DFT results

| Crystal | Symmetry | Theory | Shear modulus (Hill average) [GPa] | Young's modulus (Hill average) [GPa] | Elastic constant C11 [GPa] | Elastic constant C12 [GPa] | Elastic constant C13 [GPa] | Elastic constant C33 [GPa] |
|---|---|---|---|---|---|---|---|---|
| tetragonal SbPO5 | P4/nmm | PBEsol | 87.98 | 224.7 | 354.6 | 78.54 | 65.47 | 384.7 |